First-principles data

| Compound | Space group | System | Theory | Result | experimental value |
|---|---|---|---|---|---|
| Fe3Ni2 | #166 | - | r2SCAN | energy of formation 0.03 eV per atom | - |
| CO2 | #136 | at 4 GPa | HSE06+D3 | lattice constant a 3.973 Å; lattice constant c 4.491 Å; density 2.062 g/cm³; mean distance to the nearest neighbour 1.160 Å; shortest distance from C to its first shell of neighbours 1.160 Å; longest distance from C to its first shell of neighbours 1.160 Å | CO2 (solid, Pa-3) at ambient pressure: density = 1.607 g/cm³ (163 K) |
| As3Ga8P4Sb | #156 | - | CAM-B3LYP | calculated smallest direct gap 3.172 eV | - |
| As2CeRu2 | #139 | +2% (001) biaxial strain, out-of-plane dimension fixed | LDA | density of states within about 0.2 eV of the Fermi level 1.702 states/eV per atom; spin polarisation near the Fermi level 52.91 %; largest spin moment on one atom 0.513 μB | - |